Calculated properties

formula & symmetry & case & theory & remark & result \\
\hline
Ni$_3$W$_4$ & Cm, #8 & - & HSE06 & - & density of electronic states g(E) within roughly 0.2 eV on either side of the Fermi level 0.605 states/eV per atom \\
InGa3N2As2 & Cmm2 & C substituting for N, 1 in 8 & MS1 & doubtful: it includes the strain energy of another functional's geometry & substitution energy 1.31 eV \\
In8P3As5 & Cm & Hg substituting for In (site 6 of 6), 1 in 16 & r²SCAN & - & calculated E$_{LUMO}$ − E$_{HOMO}$ 0.000 eV \\
ordered Sc$_{0.5}$In$_{0.25}$Ga$_{0.25}$N & Pmmm, #47 & $\mathrm{V_{In}}^{0}$, 32-atom cell, from the pure elements & GGA-PBEsol & - & E$_f$ 3.58 eV \\
HfZr3N & Pm-3m & - & HSE12 & - & calculated electronic band gap 0.00 eV \\
AlPt$_3$ & P4/mbm, #127 & $\mathrm{Sb_{Al}}$, 1 in 8 & MACE-MPA-0 (machine-learned potential) & - & substitution energy 2.08 eV \\
ZnCdMgO$_3$ & C2/m, #12 & - & GGA-PBEsol & - & calculated widest gap in the density of states around E$_F$ 0.640 eV; calculated E$_{LUMO}$ − E$_{HOMO}$ 0.640 eV \\
manganese monoselenide & R-3m, #166 & $\mathrm{V_{Mn}}^{0}$ (7-fold site), 24-atom cell & PBEsol+DMFT & not the ground state & largest local d moment surviving at long times in the paramagnet 4.169 μ_B; largest equal-time local magnetic moment of any d shell 4.247 μ_B \\
Bi$_2$Lu$_2$Cs$_2$S & I4/mmm, #139 & $\mathrm{V_{Lu}}^{0}$, 35-atom cell & r2SCAN+SOC & - & density of electronic states g(E) within roughly 0.4 eV on either side of the Fermi level 0.284 states/eV per atom \\
Mo2CoNi2Si4 & P-3m1 & (10-10) surface, 9.8 Å film & HSE06 & - & calculated electronic band gap 0.00 eV \\
AuPtCu$_7$ & Imm2, #44 & - & PET-OMAD-S (machine-learned potential) & - & average volume per atom 12.5 Å³/atom \\
AlZn$_2$Nb & P4/mmm, #123 & $\mathrm{N_{i}}^{0}$, 32-atom cell & GGA-PBEsol & - & density of electronic states g(E) within roughly 0.4 eV on either side of the Fermi level 0.294 states/eV per atom \\
Mo$_7$TiN$_8$ & P-6m2, #187 & - & GGA-PBEsol & - & density of electronic states g(E) within roughly 0.4 eV on either side of the Fermi level 0.409 states/eV per atom \\
HfAgGe2 & P4/nmm & - & TASK & - & density of electronic states g(E) within roughly 0.2 eV on either side of the Fermi level 0.361 states/eV per atom \\
CoZrHfSi$_2$ & C2/m, #12 & $\mathrm{C_{i}}^{0}$, 30-atom cell, from the pure elements & LDA & doubtful: it includes the strain energy of another functional's geometry & E$_f$ 0.61 eV \\
ordered In$_{0.8}$Al$_{0.2}$As$_{0.2}$Sb$_{0.8}$ & P1, #1 & $\mathrm{Pb_{In}}$ (site 4 of 4), 1 in 12 & r2SCAN+rVV10+SOC & - & calculated E$_{LUMO}$ − E$_{HOMO}$ 0.000 eV \\